rVV10 run on VSb2Se4 [P-1], W_V (site 1 of 2), sublattice concentration 1/4 finished: a = 3.942 Å, cell parameter along the b axis = 6.946 Å, cell parameter along the c axis = 14.22 Å, mean dopant-site bond length (CN = 6) = 2.611 Å, relative change in mean atomic volume = -1.306 %
HSE06 hybrid DFT run on GaAl4AsSb4(1 0 0) surface [Imm2], 8.6 Å thick layer finished: electron affinity = 3.93 eV
HSE12s run on CaMgY2 [P4/mmm] finished: calculated E_gap = 0.00 eV
DFT (PBEsol) run on Sc3GaO6 [R-3], Zn_Ga (site 1 of 2), sublattice concentration 1/4 finished: calculated largest gap near EF = 3.991 eV, calculated energy gap between occupied and unoccupied states = 0.000 eV
r2SCAN meta-GGA run on YZn12 [C2/m], Au_Zn (site 3 of 3), sublattice concentration 1/24 finished: a = 10.16 Å, cell parameter along the b axis = 8.822 Å, cell parameter along the c axis = 5.117 Å, mean dopant-site bond length (CN = 10) = 2.730 Å, relative change in mean atomic volume = 1.034 %
r2SCAN meta-GGA run on Ba3ScIr2O9 [P-3m1], K_Ba (site 1 of 2), sublattice concentration 1/6 finished: density of states N(E) averaged over approximately EF ± 0.4 eV = 0.585 states/eV per atom, spin polarisation of the electronic states near the Fermi level = 0.18 %, total magnetization of the cell = 0.144 Bohr magnetons, largest on-site spin moment = 0.024 Bohr magnetons
GAM run on SrCu2O2 [I41/amd], Pt_Cu, sublattice concentration 1/12 finished: calculated largest gap near EF = 1.489 eV, calculated energy gap between occupied and unoccupied states = 0.000 eV; vs experimental value: undoped SrCu2O2 (tetragonal, I41/amd): optical gap = 3.3 eV (direct, approximate)
r2SCAN meta-GGA run on NbW4Mo [Amm2], Ta_Nb, sublattice concentration 1/6 finished: a = 4.515 Å, cell parameter along the b axis = 3.181 Å, cell parameter along the c axis = 13.49 Å, mean dopant-site bond length (CN = 8) = 2.773 Å, relative change in mean atomic volume = -0.007 %
HSEsol run on Ga3NP2 [I-4m2], (100) surface, 5.5 Å film finished: calculated E_gap = 0.95 eV
HSE06 hybrid DFT run on CsVS2(0 0 1) surface [C2/c], 10.3 Å thick layer (remark: doubtful: this k-mesh is coarse for a metal) finished: E_vac − E_VBM = 4.92 eV
DFT (PBEsol) run on monoclinic Y2O3, Si_O (site 3 of 5), sublattice concentration 1/27 finished: calculated largest gap near EF = 1.801 eV, calculated energy gap between occupied and unoccupied states = 0.362 eV; vs experimental value: undoped Y2O3 (Ia-3): band gap = 5.6 eV (approximate)
MN15 run on Na2Te3Mo3O16 [C2], neutral Na_i, 24 atoms per supercell finished: calculated energy gap between occupied and unoccupied states = 3.530 eV, total magnetization of the cell = 1 Bohr magnetons, largest on-site spin moment = 0.733 Bohr magnetons
HISS run on Ba3Zr2TiO9 [P-3m1] finished: calculated largest gap near EF = 4.812 eV, calculated energy gap between occupied and unoccupied states = 4.812 eV
TASK run on zincblende Si0.5Ge0.5 [F-43m] finished: calculated largest gap near EF = 1.112 eV, calculated energy gap between occupied and unoccupied states = 1.112 eV; vs experimental value: Si0.5Ge0.5 (alloy, amorphous): optical gap = 1.45 eV (film, hydrogenated a-Si,Ge:H, about 50 at.% Ge, glow discharge, Tauc plot)
DFT (PBEsol) run on Au2Cu2SnBi(1 0 0) surface [I4mm], 6.3 Å thick layer finished: work function Φ = 4.49 eV
r2SCAN+SOC run on Ta8Zn [I4/mmm] finished: calculated E_gap = 0.00 eV
r2SCAN+D4 run on ordered Cd0.5Zn0.5Se [I-42d], neutral Se_i, 32-atom simulation cell, with respect to the elemental phases finished: formation enthalpy = 1.90 eV
r2SCAN meta-GGA run on MgAgAs-type TiPtGe finished: average volume per atom = 17.5 Å^3/atom
HSE06 hybrid DFT run on Ti3Ir2PdZnIn2 [Amm2] finished: density of states N(E) averaged over approximately EF ± 0.4 eV = 0.357 states/eV per atom
DFT (PBEsol) run on AgAl7(11-20) surface [R-3m], 7.2 Å thick layer finished: surface formation energy = 1.10 J/m2
r2SCAN meta-GGA run on Lu3ScC2F4 [Cm] finished: θD^el = 415.0 K
r2SCAN-L run on LaRuFeSi2 [I-4m2] finished: density of states N(E) averaged over approximately EF ± 0.2 eV = 0.560 states/eV per atom
BLYP run on PdAu3Cu2In3 [P-62m], (10-10) surface, 19.8 Å film (remark: doubtful) finished: density of states N(E) averaged over approximately EF ± 0.2 eV = 0.325 states/eV per atom
r2SCAN meta-GGA run on TiCo3 [R-3m], (0001) surface, 12.3 Å film (remark: doubtful) finished: net magnetization = 0.74 μB/atom